Simulation summary

Compound & Symmetry & System & Method & Result \\
\hline
BaNiF$_{4}$ & Cmc2$_{1}$ & - & r2SCAN+U & B/G 2.06; longitudinal speed of sound 4.48 km s⁻¹; transverse speed of sound 2.43 km s⁻¹; average sound velocity 2.71 km s⁻¹; Debye temperature (Θ$_{D}$) 330 K; minimum lattice contribution to the thermal conductivity 0.87 W/m·K \\
Sc$_{3}$Ir$_{7}$Si$_{4}$ & C2/m & - & r²SCAN & minimum iridium–silicon bond distance d$_{min}$ 2.31 Å; minimum scandium–silicon bond distance d$_{min}$ 2.76 Å; minimum scandium–iridium bond distance d$_{min}$ 2.85 Å \\
Gd$_{2}$Re$_{3}$B$_{6}$ & C2/c & Mössbauer hyperfine parameters of 155Gd & r²SCAN & Gd IS (vs. SmPd$_{3}$ source) 0.51 mm/s; eQV_zz(Gd) -7.14 mm/s; principal component of the electric field gradient at the gadolinium site -16.2 ×10²¹ V/m²; asymmetry parameter of the electric field gradient at Gd 0.88 \\
RbIr2F11 & Ibam & 193Ir Mössbauer spectrum & r²SCAN & isomeric shift of iridium referred to Ir metal -0.53 mm/s \\